DFT results

RPBE//r2SCAN+rVV10 predicts that the reaction OH(surface) + 1/2 F2(g) → F(surface) + 1/2 O2(g) + 1/2 H2(g) on hydroxylated α-Al2O3(0001), with 15.3 bridging OH per nm², after replacing 0.7 OH per nm² by F (1.37 nm² cell) (remark: not checked against measurements) has an average reaction energy from zero to this coverage of -1.16 eV.

r2SCAN+rVV10 predicts that the reaction NH2(surface) + HF(g) → F(surface) + NH3(g) on AlN(10-10), with one NH2 on each top Al and one H on each top N, after replacing 4.3 NH2 per nm² by F (A = 0.93 nm² per surface cell) (remark: not checked against measurements) has an average reaction energy from zero to this coverage of -1.36 eV and an avg. reaction energy, initial coverage 2.2 nm⁻², final coverage as stated of -1.26 eV.

r2SCAN+rVV10 gives the reaction S(g) → S(surface) on molybdenum (100) surface, bare before adsorption, with 5.1 × 10¹⁴ S atoms/cm² adsorbed (A = 0.79 nm² per surface cell) (remark: this method missed its lab check; r2SCAN+rVV10's magnetism here may be an artefact) an average reaction energy from zero to this coverage of -6.98 eV.

rev-vdW-DF2//r2SCAN+rVV10 predicts that the reaction 1/2 S2(g) → S(surface) on aluminum (110) surface, bare before adsorption, with 6.7 × 10¹⁴ S atoms/cm² adsorbed (A = 0.90 nm² per surface cell) (remark: r2SCAN+rVV10 missed its lab check; a rebuilt layer, which a real surface needn't reach) has an average reaction energy from zero to this coverage of -2.62 eV and an avg. reaction energy, initial coverage 4.4 nm⁻², final coverage as stated of -2.70 eV.

HSE06//r2SCAN+rVV10 predicts that the reaction 1/2 Br2(g) → Br(surface) on initially bare Ge(100), with buckled dimers (p(2×2)), after adsorbing 7.8 Br per nm² (1.28 nm² cell) (remark: r2SCAN+rVV10 missed its lab check on metals; a rebuilt layer, which a real surface needn't reach) has an average reaction energy from zero to this coverage of -1.44 eV and an avg. reaction energy, initial coverage 6.2 nm⁻², final coverage as stated of -0.14 eV.

HSE06//r2SCAN+rVV10 predicts that the reaction HF(g) → HF(surface, split or whole) on HF/β-Si3N4(10-10) (4.5 molecules nm⁻² adsorbed on the clean surface) (A = 1.32 nm² per surface cell) (remark: not checked against measurements; a rebuilt layer, which a real surface needn't reach) has an average reaction energy from zero to this coverage of -4.53 eV and an avg. reaction energy, initial coverage 3.0 nm⁻², final coverage as stated of -4.22 eV.

r2SCAN+rVV10 gives the reaction OH(surface) + HF(g) → F(surface) + H2O(g) on amorphous HfO2 with an initial OH coverage of 6.7 nm⁻², after substitution of 5.0 OH/nm² by F (A = 1.20 nm² per surface cell) (remark: not checked against measurements; a rebuilt layer, which a real surface needn't reach; one patch of a glass that a learned potential made) an average reaction energy from zero to this coverage of -0.46 eV and an avg. reaction energy, initial coverage 3.3 nm⁻², final coverage as stated of -0.30 eV.

HSE06//r2SCAN+rVV10 predicts that the reaction HCl(g) → HCl(surface, split or whole) on HCl adsorbed on clean Si(100)-p(2×2) with tilted dimers, 3.4 molecules nm⁻² (A = 1.18 nm² per surface cell) (remark: r2SCAN+rVV10 missed its lab check on metals) has an average reaction energy from zero to this coverage of -2.82 eV and an avg. reaction energy, initial coverage 1.7 nm⁻², final coverage as stated of -2.85 eV.

RPBE//r2SCAN+rVV10 predicts that the reaction HCl(g) → Cl(surface) + 1/2 H2(g) on copper (110) surface, bare before adsorption, with 5.6 × 10¹⁴ Cl atoms/cm² adsorbed (A = 0.72 nm² per surface cell) (remark: r2SCAN+rVV10 missed its lab check) has an average reaction energy from zero to this coverage of -0.94 eV.

r2SCAN+rVV10 gives the reaction H(g) → H(surface) on tungsten (110) surface, bare before adsorption, with 21.2 × 10¹⁴ H atoms/cm² adsorbed (A = 0.85 nm² per surface cell) (remark: this method missed its lab check) an average reaction energy from zero to this coverage of -2.95 eV.

RPBE//r2SCAN+rVV10 predicts that the reaction F(g) → F(surface) on F adsorbed at 7.9 nm⁻² on Ru(0001) bearing a 0.25 ML (2×2) adlayer of hcp-site O (A = 1.01 nm² per surface cell) (remark: r2SCAN+rVV10 missed its lab check) has an average reaction energy from zero to this coverage of -3.49 eV.

rev-vdW-DF2//r2SCAN+rVV10 predicts that the reaction Cl(g) → Cl(surface) on rearranged form of bare C54-TiSi2(001), after adsorbing 3.8 Cl per nm² (A = 1.57 nm² per surface cell) (remark: not checked against measurements; a rebuilt layer, which a real surface needn't reach) has an average reaction energy from zero to this coverage of -4.09 eV.

RPBE//r2SCAN+rVV10 predicts that the reaction HF(g) → F(surface) + 1/2 H2(g) on 1L-MoS2 after adsorption of 2.9 F/nm² (A = 1.40 nm² per surface cell) (remark: not checked against measurements; a rebuilt layer, which a real surface needn't reach; its electronic state is in doubt) has an average reaction energy from zero to this coverage of 1.53 eV.

r2SCAN+rVV10 predicts that the reaction HCl(g) → HCl(surface, split or whole) on restructured a-SiO2 with OH groups after adsorption of 2.8 HCl molecules per nm² (A = 1.45 nm² per surface cell) (remark: not checked against measurements; a rebuilt layer, which a real surface needn't reach; one patch of a glass that a learned potential made) has an average reaction energy from zero to this coverage of -0.56 eV and an avg. reaction energy, initial coverage 1.4 nm⁻², final coverage as stated of -0.43 eV.

r2SCAN+rVV10 predicts that the reaction 1/2 Cl2(g) → Cl(surface) on silver (100) surface, bare before adsorption, with 6.0 × 10¹⁴ Cl atoms/cm² adsorbed (A = 1.33 nm² per surface cell) (remark: this method missed its lab check) has an average reaction energy from zero to this coverage of -2.12 eV and an avg. reaction energy, initial coverage 3.0 nm⁻², final coverage as stated of -2.07 eV.

r2SCAN+rVV10 gives the reaction OH(surface) + HF(g) → F(surface) + H2O(g) on OH-terminated a-InGaZnO4 (rearranged) after substitution of F for 0.9 OH per nm² (A = 1.16 nm² per surface cell) (remark: not checked against measurements; one patch of a glass that a learned potential made) an average reaction energy from zero to this coverage of -0.38 eV.